Hf4AuGeC2 (P-6m2) (+1.5% biaxial strain in the (0001) plane) was studied in DFT-HSE06, where its calculated band gap equals 0.00 eV.
Within DFT-PBEsol, Cs5CoSO2 (P4/mmm) is found to have a lowest optical phonon at the zone centre (negative if imaginary) of 10.88 cm⁻¹.
TaCoCu4 (F-43m) was studied in DFT-r2SCAN, where its density equals 11.23 g/cm³, its mean distance to the nearest neighbour equals 2.474 Å, its lattice constant a equals 6.635 Å and its mean distance from the Co site to its 16 nearest neighbours equals 2.780 Å.
InSeCl (Pmmn) was studied in r²SCAN+D3(BJ), where its volume equals 25.9 Å³/atom.
Within rSCAN, Sc2Rh4TlAl (P4/mmm) is found to have a density of states within about 0.2 eV of the Fermi level of 0.212 states/eV per atom.
Within rev-vdW-DF2, P4Se2S3 (C2/c) (on the lattice of As4Se2S3) is found to have a calculated band gap of 0.57 eV.
HfSnPt2S8 (C2/c) was studied in PET-OMAD-S+D3(BJ) (machine-learned potential), where its shear modulus (Hill average) equals 28.54 GPa, its Young's modulus (Hill average) equals 71.34 GPa, its highest zone-centre vibration of the computed cell equals 344.0 cm⁻¹, its energy relative to the C2/m order with 67% unlike pairs equals -7.192 meV/atom, its Poisson's ratio (Hill average) equals 0.250 and its longitudinal speed of sound in a polycrystal equals 3.582 km/s.
Within DFT-r2SCAN, Sr3As2 (P-3m1) (remark: doubtful: it relaxed to a cell whose proportions differ from the given one's by over 8%) is found to have a mean electron mass of 0.65 m_e.
Within CHGNet 0.3.0 (machine-learned potential), CoPtNi3Al5 (I4mm) ((001) plane strained biaxially by +3%, remaining dimensions unchanged) is found to have an energy relative to the unstrained cell of 23.02 meV/atom and a mean in-plane stress, positive in tension of 9.560 GPa.
Within PET-OMAD-S (machine-learned potential), Si5S6 (C2/m) (+0.8% uniaxial deformation along [100]) is found to have a volume of 16.9 Å³/atom.
Within DFT-PBEsol, BaAg2Pd (Cmcm) (+1.6% biaxial strain in the (100) plane) is found to have a volume of 24.3 Å³/atom.
Within HSE06+D3, Ne (Im-3m) (at 2 GPa) (remark: doubtful) is found to have a hole mass (harmonic mean over directions) of 4.330 m_e.